Simulation summary

We ran DFT-HSE06 on barium pentatitanate (BaTi5O11) (space group No. 14) and found that its calculated least direct gap is 4.29 eV and its calculated band gap with spin-orbit coupling is 4.29 eV. When Y2Zr7P10 (space group No. 12) is calculated with a learned potential, on a structure that the potential relaxed and DFT didn't, the volume by a learned potential, on a structure that it relaxed and DFT didn't is 19.71 Å³ per atom, the formation energy by a learned potential, on a structure that it relaxed and DFT didn't is -1.449 eV per atom and the energy above rivals by a learned potential, on a structure that it relaxed and DFT didn't is 78 meV per atom. We ran r²SCAN+rVV10 on La2NI2 (space group No. 166) (remark: the magnetic order is undecided) and found that its net magnetic moment is 0.04 μB per atom. We ran DFT-r2SCAN on a neutral vacancy on the Si sublattice (VSi) in Si3C3H4 (space group No. 44) (Si-rich conditions) and found that its formation energy is 0.19 eV. When Ca4IrIn (space group No. 216) is calculated with DFT-r2SCAN, the shear modulus is 15 GPa and the Young's modulus is 41 GPa. When Cu2TiMo3Se8 (space group No. 166) is calculated with r²SCAN+rVV10, the volume is 18.8 Å³ per atom. When a neutral vacancy on the Lu sublattice (VLu) in LuMgAlSiO6 (space group No. 7) is calculated with DFT-r2SCAN, the change of the net moment by a vacancy is 3 μB. We ran r²SCAN+rVV10 on NdAgCl4 (space group P4/nbm) and found that its formation energy is -2.02 eV per atom. When Mg4CdS5 (space group No. 12) is calculated with r²SCAN+rVV10, the formation energy is -1.50 eV per atom. We ran DFT-r2SCAN on MgHf3Zn2Al18 (space group No. 47) and found that its shear modulus is 62 GPa and its Young's modulus is 155 GPa. We ran DFT-r2SCAN on the (211) face of Ca12IrPb4 (space group No. 229) and found that its work function is 2.90 eV. We ran HSEsol on MgCd15Zn16Te31S (space group No. 8) and found that its calculated band gap is 1.77 eV.